## CH$_3$C/MoSi$_2$(10$\bar{1}$1) (hexagonal phase, Si termination)
rev-vdW-DF2 results
remark: this method missed its lab check
formation energy (against CH4(g) and H2(g)): 1.63 eV

## Co(CH3C(O)CHC(CH2)O)(acac) adsorbed on Co/Si-terminated CoSi(100), acac: acetylacetonate
RPBE//rev-vdW-DF2 results
remark: the same calculation in rev-vdW-DF2 missed its lab check
formation energy (against Co(s), CH4(g), H2O(g) and H2(g)): 13.46 eV

## interstitial O in amorphous In-Ga-Zn oxide (In:Ga:Zn = 2:1:1), at a site where it rests at charge 0 as a peroxide ion, with O bonded to In at 2.19 Å, In at 2.19 Å, and O bonded to Zn at 1.94 Å, Zn at 2.04 Å, Fermi level at the conduction band minimum, against ½O2
HSE results
remark: a learned potential made the glass; not checked against measurements, and a related check on crystals missed; a single hole may be bound too weakly; one site in one model
formation energy (charge -1): 0.46 eV

## an O vacancy holding one H in amorphous In-Ga-Zn oxide (In:Ga:Zn = 3:2:1), mean over 3 sites with 2 In + 2 Ga around the site, Fermi level at the conduction band minimum, against ½O2 and ½H2
HSE results
remark: a learned potential made the glass; not checked against measurements
formation energy (charge +1): 3.23 eV

## CH$_3$O(ad) on a Ru(0001) slab preloaded with 1.3 C5H4Et groups per nm², simulation cell of 1.59 nm² in the surface plane
rev-vdW-DF2 results
remark: this method missed its lab check on clean surfaces
formation energy (against CH4(g), H2O(g) and H2(g)): 0.46 eV

## self-trapped-hole peroxide state (q = +2) in a-In-Ga-Zn-O with In:Ga:Zn = 5:1:6, on atoms within a few Å of an O site at the top of the valence band, originally bonded to Ga at 1.90 Å, Zn at 1.95 Å, Zn at 2.07 Å, In at 2.33 Å, Fermi level at the conduction band minimum, against the perfect film
HISS results
remark: a learned potential made the glass; not checked against measurements, and a related check on crystals missed; one site in one model
formation energy (charge +2): 3.46 eV

## extra O atom at an interstitial site near the amorphous Al$_2$O$_3$/amorphous InGa$_3$Zn$_2$O$_8$ interface, 2.9 Å into the amorphous Al2O3 from interface 2, bonded to 4 Al at charge +2, bonded to 3 Al at charge -2, Fermi level at the VBM of amorphous InGa3Zn2O8, against O2 molecules
r²SCAN results
remark: one site in one model; not checked against measurements
formation energy (charge +1): 1.33 eV
formation energy (charge 0): 0.93 eV
formation energy (charge -1): 1.90 eV
formation energy (charge -2): 3.02 eV

## CCCHCHCHCH ring adsorbed on Mo(111)
RPBE//rev-vdW-DF2 results
remark: the same calculation in rev-vdW-DF2 missed its lab check
formation energy (against CH4(g) and H2(g)): 7.08 eV

## V_O centre in the near-interface region of the Al$_2$O$_3$/4H-SiC(0001) system, 5.4 Å into the amorphous Al2O3 from interface 1, the Si face, (0001), of 4H-SiC against Al2O3, at a site bonded to 3 Al, Fermi level at the VBM of 4H-SiC, against O2 molecules
r²SCAN results
remark: one site in one model; not checked against measurements
formation energy (charge +1): 7.50 eV
formation energy (charge 0): 6.97 eV

## F on O's site in amorphous In-Ga-Zn oxide (In:Ga:Zn = 1:1:2), at an O site originally bonded to Zn at 1.92 Å, Zn at 1.95 Å, In at 2.11 Å, Fermi level at the conduction band minimum, against ½F2 and ½O2
HISS results
remark: a learned potential made the glass; not checked against measurements; one site in one model; includes a lasting rearrangement of the glass
formation energy (charge -1): -0.62 eV

## Rh(cyclo[CH2CHCHCHCHCH])(MeCp) adsorbed on Rh(111)
rev-vdW-DF2 results
remark: this method missed its lab check
formation energy (against Rh(s), CH4(g) and H2(g)): 9.87 eV

## fluorine substituting for oxygen in amorphous indium gallium zinc oxide (In:Ga:Zn = 4:2:3), O site with initial bond lengths O–Zn 1.92, 1.99, 2.00 Å and O–In 2.17 Å, Fermi level at the CBM, chemical potentials from ½F$_2$ and ½O$_2$
r²SCAN results
remark: a learned potential made the glass; not checked against measurements; one site in one model; in a larger cell the conduction band may take its electrons; includes a lasting rearrangement of the glass
formation energy (charge -1): 0.35 eV

## Pt(CH$_2$CHCH)(ads) on PtSi(011) (b < a < c setting) with outermost Si layer
RPBE//rev-vdW-DF2 results
remark: the same calculation in rev-vdW-DF2 missed its lab check
formation energy (against Pt(s), CH4(g) and H2(g)): 3.24 eV

## Ta(NH2)F adsorbed on N-terminated ε-TaN(10-11)
RPBE//rev-vdW-DF2 results
remark: the same calculation in rev-vdW-DF2 missed its lab check
formation energy (against Ta(s), HF(g), NH3(g) and H2(g)): -2.60 eV

## SiHCl$_2$(ads) on IrSi(011) (b < a < c setting) with outermost Si layer
rev-vdW-DF2 results
remark: this method missed its lab check; some starts fell apart, so it may be short-lived
formation energy (against HCl(g), SiH4(g) and H2(g)): -3.30 eV

## CH3N(C)CH2CNC adsorbed on Co(0001)
rev-vdW-DF2 results
remark: this method missed its lab check
formation energy (against CH4(g), NH3(g) and H2(g)): 6.67 eV

## F_i in a-In-Ga-O (In:Ga = 1:2), fluoride site in the -1 state, F bound to 2 In (2.11, 2.13 Å), E$_F$ at the CB edge, ref. ½F$_2$
HSE06 (relaxed in HSE06) results
remark: a learned potential made the glass; not checked against measurements; one site in one model; includes a lasting rearrangement of the glass
formation energy (charge -1): -3.15 eV

## hydrogen interstitial defect in amorphous In-Ga-Zn oxide of metal composition In:Ga:Zn = 3:1:2, site-averaged, Fermi level at the conduction band minimum (n-type limit), ½H$_2$ reference
HSE results
remark: a learned potential made the glass; not checked against measurements; some of its traps are shallow in r2SCAN, and may ionise in a larger cell
formation energy (charge -1): 0.89 eV

## hole-induced peroxide defect (self-trapped holes, net charge +2) in underdense amorphous InGaZnO$_4$ (4.75 g/cm³), on atoms within a few Å of an O site at the top of the valence band, originally bonded to Ga at 1.85 Å, Zn at 1.99 Å, In at 2.07 Å, Fermi level at the conduction band minimum, against the perfect film
DD-PBE0 results
remark: a learned potential made the glass; not checked against measurements, and a related check on crystals missed; one site in one model
formation energy (charge +2): 5.05 eV

## missing O atom near the interface of amorphous HfO$_2$ with amorphous InGaZn$_4$O$_7$, d = 2.0 Å from interface 2 into a-InGaZn$_4$O$_7$, first shell 1 Ga / 1 In / 2 Zn, E$_F$ = E$_V$ (a-InGaZn$_4$O$_7$), μ ref. O$_2$ molecule
r²SCAN results
remark: one site in one model; includes a wider rearrangement of the stack; not checked against measurements
formation energy (charge 0): 3.87 eV

## cyclic surface species [CH$_2$CHCHCHCHCH] on the Si termination of Mo$_3$Si(110)
optB88-vdW//rev-vdW-DF2 results
remark: the same calculation in rev-vdW-DF2 missed its lab check
formation energy (against CH4(g) and H2(g)): 5.39 eV

## N on O's site in amorphous In-Ga-Zn oxide (In:Ga:Zn = 2:2:1), at an O site originally bonded to Ga at 1.86 Å, In at 2.09 Å, In at 2.23 Å, Fermi level at the conduction band minimum, against ½N2 and ½O2
HSE results
remark: a learned potential made the glass; not checked against measurements, and a related check on crystals missed; one site in one model; includes a lasting rearrangement of the glass
formation energy (charge +1): 5.60 eV

## CH$_3$N(CH$_2$)CH$_3$ on Al/Rh-terminated RhAl(110)
rev-vdW-DF2 results
remark: this method missed its lab check
formation energy (against CH4(g), NH3(g) and H2(g)): 2.08 eV

## cyclo[CCHCHCHCHCH] adsorbed on Si-terminated C54-TiSi2(111) precovered with 18.4 Si per nm², 1.36 nm² cell
RPBE//rev-vdW-DF2 results
remark: the same calculation in rev-vdW-DF2 missed its lab check on clean surfaces; the surface itself rearranges; the layer rearranges into a lower form than its reference; an adsorbed state may be short-lived; the layer is metastable
formation energy (against CH4(g) and H2(g)): 6.81 eV
change in adsorption energy from the clean surface (positive if weaker): -0.87 eV

## surface-bound BC on aluminum-terminated θ-CuAl$_2$(001)
r²SCAN+rVV10//rev-vdW-DF2 results
remark: the same calculation in rev-vdW-DF2 missed its lab check
formation energy (against BH3(g), CH4(g) and H2(g)): 1.12 eV

## N-doped amorphous In-Zn-O (one N_O, In:Zn = 1:2), O site with initial bond lengths O–Zn 1.92, 1.99, 2.08 Å and O–In 2.10 Å, Fermi level at the CBM, chemical potentials from ½N$_2$ and ½O$_2$
HISS results
remark: a learned potential made the glass; not checked against measurements, and a related check on crystals missed; a single hole may be bound too weakly; one site in one model
formation energy (charge 0): 5.09 eV

## cyclo[CH2CH2CH2CH2CH] adsorbed on Ni/Si-terminated NiSi(010) (axes b < a < c)
RPBE//rev-vdW-DF2 results
remark: the same calculation in rev-vdW-DF2 missed its lab check
formation energy (against CH4(g) and H2(g)): 4.47 eV

## O_i in a-In-Zn-O (In:Zn = 1:3), at a site where it rests at charge 0 as a peroxide ion, with O bonded to Zn at 1.98 Å, Zn at 2.04 Å, Zn at 2.42 Å, and O bonded to Zn at 1.98 Å, Zn at 2.04 Å, Fermi level at the conduction band minimum, against ½O2
HISS results
remark: a learned potential made the glass; not checked against measurements, and a related check on crystals missed; one site in one model
formation energy (charge 0): 0.51 eV
formation energy (charge -2): -1.01 eV

## CN on Ir(111)
optB88-vdW//rev-vdW-DF2 results
remark: the same calculation in rev-vdW-DF2 missed its lab check
formation energy (against CH4(g), NH3(g) and H2(g)): 2.34 eV

## fluorine interstitial defect in amorphous In-Ga-Zn oxide of metal composition In:Ga:Zn = 2:1:2, fluoride site in the -1 state, F bound to 2 In (2.14, 2.19 Å), E$_F$ at the CB edge, ref. ½F$_2$
HSE results
remark: a learned potential made the glass; not checked against measurements; one site in one model
formation energy (charge -1): -3.17 eV

## Al(C$_2$H$_5$)$_3$Br adsorbed on the Al-terminated Al$_3$Ta(110) surface
r²SCAN+rVV10//rev-vdW-DF2 results
remark: the same calculation in rev-vdW-DF2 missed its lab check
formation energy (against Al(s), HBr(g), CH4(g) and H2(g)): 2.01 eV

## peroxide defect (q = +2) formed by hole self-trapping in amorphous In-Ga oxide with In:Ga = 1:1, within a few Å of a VBM O site (initial bond lengths: O–Ga 1.87 Å, O–In 2.04 and 2.23 Å), E$_F$ = E$_{CBM}$, vs. defect-free film
HSE06 (relaxed in HSE06) results
remark: a learned potential made the glass; not checked against measurements, and a related check on crystals missed; one site in one model
formation energy (charge +2): 2.37 eV